tetragonal Zn₄Au₆Ag [I4̄2m] | r2SCAN meta-GGA | main component V_zz of the EFG tensor at Ag 4.79 ×10²¹ V/m² | EFG asymmetry parameter η at the Ag site 0.00 | main component V_zz of the EFG tensor at Zn 3.35 ×10²¹ V/m² | EFG asymmetry parameter η at the Zn site 0.20 | magnitude of e²qQ/h at the Zn site 9.89 MHz | highest zero-field quadrupole resonance frequency of the Zn nuclei 2.94 MHz
tetragonal Pt₂YGeSi [P4/nmm] | r2SCAN meta-GGA | main component V_zz of the EFG tensor at Y 3.90 ×10²¹ V/m² | EFG asymmetry parameter η at the Y site 0.00 | main component V_zz of the EFG tensor at Ge -6.13 ×10²¹ V/m² | EFG asymmetry parameter η at the Ge site 0.00 | magnitude of e²qQ/h at the Ge site 29.0 MHz | highest zero-field quadrupole resonance frequency of the Ge nuclei 4.84 MHz
tetragonal In₂AuNb [P4/mmm] | r2SCAN meta-GGA | main component V_zz of the EFG tensor at Nb -0.54 ×10²¹ V/m² | EFG asymmetry parameter η at the Nb site 0.00 | magnitude of e²qQ/h at the Nb site 4.14 MHz | highest zero-field quadrupole resonance frequency of the Nb nuclei 0.690 MHz | main component V_zz of the EFG tensor at In 15.6 ×10²¹ V/m² | EFG asymmetry parameter η at the In site 0.09
monoclinic TaMnCa₂O₆ [P2₁/m] | r2SCAN+U | main component V_zz of the EFG tensor at Mn -3.28 ×10²¹ V/m² | EFG asymmetry parameter η at the Mn site 0.42 | magnitude of e²qQ/h at the Mn site 26.1 MHz | highest zero-field quadrupole resonance frequency of the Mn nuclei 7.59 MHz | main component V_zz of the EFG tensor at Ta -20.1 ×10²¹ V/m² | EFG asymmetry parameter η at the Ta site 0.38